Calculated properties

Ba2ZrSnO6 (space group P4/mmm)
functional: PET-MAD-S 1.6+D3(BJ) (machine-learned potential)
bulk modulus: 156 GPa

rutile MnO2, -0.75% equibiaxial strain in (001)
functional: HSE06
net magnetic moment: 0.00 μB per atom

RbBeP (space group P63/mmc, hexagonal)
functional: LDA
formation energy: -0.43 eV per atom

TiPt2S5Se (space group P3m1), +2% biaxial strain in the (0001) plane
functional: HSE06+D3(BJ)
theoretical band gap: 0.60 eV

Bi2GaSbTe6 (space group Cm, monoclinic)
functional: HSE06
remark: doubtful: it includes the strain energy of another functional's geometry
formation energy: -0.21 eV per atom

ZnGa2S2TeSe (space group P1, triclinic), +0.8% strain applied along the [001] axis
functional: r2SCAN
volume: 24.3 Å³ per atom

Fe2MnPd (space group Fm-3m, cubic), at 20 gigapascals
functional: PBEsol
remark: doubtful
change in volume: -9.009 %

Cd3PtGa3Ge2 (space group P-62m, hexagonal)
functional: LAK
remark: doubtful
density of states within about 0.2 eV of the Fermi level: 0.377 states/eV per atom

VAu (space group Pm-3m, cubic)
functional: PBEsol
mean Fermi velocity: 4.068 10⁵ m/s
spin polarisation near the Fermi level: 15.78 %
largest spin moment on one atom: 1.905 μB

BaCaMn4As4 (space group Pm), +1% biaxial strain in the (001) plane
functional: PBEsol
lattice constant a: 6.957 Å
lattice constant b: 3.792 Å
lattice constant c: 7.276 Å
density: 6.050 g/cm³
mean distance to the nearest neighbour: 2.541 Å
shortest distance from Ca to its first shell of neighbours: 3.021 Å

CrPt12Zn3 (space group P4/mmm)
functional: PET-OMat-S (machine-learned potential)
volume: 15.0 Å³ per atom

PbHfO3 (space group Amm2)
functional: GLLB-SC
hole mass (harmonic mean over directions): 0.674 m_e